Calculations on InAl2NAsP (Pc, #7) (m/n superlattice, m = 2, n = 2) with DFT-PBEsol yield a ΔHf of -0.37 eV/atom.
Calculations on SrY2Se4 (P2/m) with DFT-PBEsol yield a ΔHf of -1.94 eV/atom.
With DFT-PBEsol, we obtain for Au2In3 (P-3m1, #164) a ΔHf of -0.18 eV/atom.
Calculations on CoNi4Ir7 (Cmmm, #65) with MACE-MPA-0 (machine-learned potential) yield a ΔHf of 0.03 eV/atom.
With hybrid DFT (HSE06), we obtain for Mg2YGe2 (I4/mmm, #139) (remark: doubtful: it includes the strain energy of another functional's geometry) a ΔHf of -0.48 eV/atom.
Calculations on ScTi3P2 (I4mm) with PET-OMAD-S (machine-learned potential) yield a ΔHf of -1.16 eV/atom.
Calculations on PtMn2Ni2 (P4/n) (2 + 2 superlattice) with PET-OMat-S (machine-learned potential) yield a ΔHf of -0.08 eV/atom.
Calculations on LaCoGe2Si (I4mm, #107) with PET-OMat-S (machine-learned potential) yield a ΔHf of -0.62 eV/atom.